Simulation summary

Formula & Case & Functional & Si-As Wiberg bond order (bond to the leaving group) & Intrinsic atomic orbital charge on the central Si [e] & Intrinsic atomic orbital charge on the leaving As [e] & Si-O Wiberg bond order (new bond) \\
\hline
second intermediate in the aqueous cleavage of the Si-As bond of SiF3-AsH2 (a cluster model of arsenic-doped silicon) by HF & 3 further explicit waters, etchant at 1 mol/L, associative path; at this point: adduct & ωB97M-V/SMD//B3LYP-D4 & 0.79 & 1.74 & -0.24 & 0.32 \\